At the r2SCAN+rVV10 level, the ligand transfer F* + NbCl5 → Cl* + NbFCl4, which hands Cl to a top Zn atom (originally bonded to 4 F and 1 O) on fluorinated wurtzite ZnO (10-10) surface with an F coverage of 11.9 nm⁻² (1.34 nm² cell) (remark: the surface is metastable, as it has a lower form) shows a length of the newly formed Cl-Zn bond in the product of 2.29 Å.